Simulation summary

According to r²SCAN+rVV10, Be-substituted polar orthorhombic ZrO2 with Be on 9.38% of cation sites and 4.69% of the O sites vacant to compensate it (0 GPa, Zr29Be3O61 quasirandom supercell, single configuration) (remark: not checked against measurements; a more distorted form of the stress-free polar phase is lower) has a polycrystalline bulk modulus in the Hill approximation of 194 GPa and a modulus of rigidity (Hill average) of 84 GPa. At the LDA level, the polar o-phase of Hf0.5Zr0.5O2 (Pca2_1) with Sn substituting 6.25% of the cations and 3.12% of the O sites left vacant without charge compensation (0 GPa, Hf15Zr15Sn2O62 quasirandom supercell, single configuration) (remark: not checked against measurements) shows a polycrystalline bulk modulus in the Hill approximation of 200 GPa and a modulus of rigidity (Hill average) of 102 GPa. At the r²SCAN+rVV10 level, polar orthorhombic (Pca21) HfO2 with La on 12.5% of the cation sites, Ce on 6.25% of the cation sites and compensating vacancies on 3.12% of the O sites (stress-free, one quasi-random Hf26La4Ce2O62 cell) (remark: not checked against measurements; the polar phase is strongly distorted) shows a polycrystalline bulk modulus in the Hill approximation of 206 GPa and a modulus of rigidity (Hill average) of 91 GPa. According to r²SCAN+rVV10, tetragonal (P42/nmc) HfO2 with Sn on 18.8% of the cation sites (stress-free, one quasi-random Hf26Sn6O64 cell) (remark: not checked against measurements; the tetragonal cell is distorted, and is tetragonal only on average) has a polycrystalline bulk modulus in the Hill approximation of 179 GPa and a modulus of rigidity (Hill average) of 52 GPa. According to r²SCAN+rVV10, t-phase (P42/nmc) ZrO2 with Al and Gd dopants on 6.25% and 6.25% of the cation sites and compensating vacancies on 3.12% of the O sublattice (0 GPa, Zr28Al2Gd2O62 quasirandom supercell, single configuration) (remark: not checked against measurements) has a polycrystalline bulk modulus in the Hill approximation of 193 GPa and a modulus of rigidity (Hill average) of 65 GPa. At the GGA-PBEsol level, Mg-substituted polar orthorhombic HfO2 with Mg on 6.25% of cation sites and 3.12% of the O sites vacant to compensate it (0 GPa, Hf30Mg2O62 quasirandom supercell, single configuration) (remark: not checked against measurements) shows a polycrystalline bulk modulus in the Hill approximation of 209 GPa and a modulus of rigidity (Hill average) of 99 GPa. At the HSE level, polar orthorhombic (Pca21) Hf0.5Zr0.5O2 with Sn on 12.5% of the cation sites (0 GPa, Hf14Zr14Sn4O64 quasirandom supercell, single configuration) (remark: not checked against measurements) shows a polycrystalline bulk modulus in the Hill approximation of 152 GPa and a modulus of rigidity (Hill average) of 98 GPa. At the r²SCAN+rVV10 level, t-phase (P42/nmc) Hf0.5Zr0.5O2 with La and Ge dopants on 6.25% and 3.12% of the cation sites and compensating vacancies on 1.56% of the O sublattice (0 GPa, Zr15Hf14La2GeO63 quasirandom supercell, single configuration) (remark: not checked against measurements) shows a polycrystalline bulk modulus in the Hill approximation of 200 GPa and a modulus of rigidity (Hill average) of 66 GPa.